rutile GeO2 (P42/mnm), Ni on Ge's site, charge -1, spin 1/2, about D2h symmetry, nucleus: Ge with 6 O at 1.87 to 1.94 Å, 3.4 Å from the atom with the most spin, mean of 4 alike | PBEsol on HSE06 geometries | ⁷³Ge quadrupolar coupling constant: 13.4 MHz | integrated spin magnetization in the atom's Voronoi volume: 0.001 electrons
InAs (111)B (clean, 2x2 reconstruction), reaction AsH3(g) → AsH2* + H* (dissociative adsorption) at two atoms of one trimer (bare As and bare As), lateral cell area of 1.92 nm² | transition-state theory on r2SCAN+rVV10 (remark: this method missed its lab check on barriers) | log10 of the rate in s⁻¹ per unoccupied site for gas-phase reactant at 1 Torr crossing the barrier at 400 °C: -8.9 | log10 of the rate in s⁻¹ per unoccupied site for gas-phase reactant at 1 Torr crossing the barrier at 550 °C: -6.6 | log10 of the rate in s⁻¹ per unoccupied site for gas-phase reactant at 1 Torr crossing the barrier at 700 °C: -4.9 | log10 of the rate constant in s⁻¹ from the adsorbed state at 400 °C: -0.9 | log10 of the rate constant in s⁻¹ from the adsorbed state at 550 °C: 1.6
polar orthorhombic (Pca21) Hf0.5Zr0.5O2 with Lu on 6.25% of the cation sites and compensating vacancies on 1.56% of the O sites, (001) film at 0% biaxial strain, one quasi-random Hf15Zr15Lu2O63 cell, uniform polarization reversal through the tetragonal structure | r2SCAN+rVV10 | mean anion displacement relative to the cations: 0.539 Å | path-averaged dynamical charge of the anion: -1.96 e
clean β-Si₃N₄ (0001) surface after reconstruction, one impact of a neutral 35 eV Ar atom, polar angle 0°, aim offset 0.1 Å from the middle of the largest open gap between the top atoms, incoming line 0.24 Å from N (1.7 Å below top) and 1.54 Å from Si (1.9 Å below top), 0 K substrate | r2SCAN molecular dynamics (remark: not checked against measurements; one trajectory, not a mean) | number of target bonds broken and not re-formed: 0.00
excess Bi atom in non-crystalline Ti₃₅Al₁₅N₅₀, starting positions at the largest voids, after relaxation, mean over sites | PBEsol on r2SCAN geometries (remark: the same calculation in r2SCAN missed its lab check; a learned potential made the glass; a lower path may be missing; the glass settled further at some sites; other atoms move most in some hops; single hops understate the barrier to diffusion) | smallest single-jump activation barrier: 2.36 eV | transition-state solution energy for the easiest hop, relative to bulk bismuth: 3.97 eV
near-interface La_Hf in an a-HfO₂/a-SiO₂ stack, 7-coordinated site (all O) in amorphous SiO₂, 0.4 Å away from interface 2 | HISS (remark: one site in one model; shallow levels aren't counted) | q for E_VBM ≤ E_F ≤ E_CBM in a-HfO₂: -1 e
amorphous multicomponent oxide with In, Ga and Zn cations in a mole ratio of 2:1:3, Zn atom (bonded to 4 O; 3.65 Å from the defect) at an O vacancy (charge +2; the missing O was bonded to 1 In, 1 Ga and 2 Zn; nearest metals Zn at 2.2 Å, Ga at 2.3 Å, Zn at 2.4 Å, In at 2.6 Å and Zn at 3.4 Å) | LAK on r2SCAN geometries (remark: such values missed their lab check; a learned potential made the glass) | ⁶⁷Zn NQCC (C_Q): 35.6 MHz
Te-substituted Si₃Ge (P-4m2, 3.12% of Ge atoms replaced, dopant density 3.8×10²⁰ cm⁻³), chemically ordered alloy, periodic neutral impurities, r2SCAN lattice of the undoped host, spin-orbit coupling neglected | HSE06 on r2SCAN geometries (remark: not checked against measurements) | E(lowest split CBM level, doped) − E_CBM(undoped): -0.321 eV | spectral weight of the lowest sublevel of the split CBM: 68 % | shift of the second-lowest split CBM level upon doping: 0.191 eV | spectral weight of the second-lowest sublevel of the split CBM: 24 %